Simulation summary

According to DFT (r2SCAN), NiSi2 (fluorite, C1), Σ11 (113)[1-10] symmetric tilt GB, Mo on Ni site (most energetically favourable site, 1 impurity atom per 0.72 nm²) has a shortest Mo-Si distance from the solute of 2.48 angstrom, a Bader charge of solute Mo of 0.06 e and a Voronoi atomic volume of segregated Mo of 14.2 Å^3.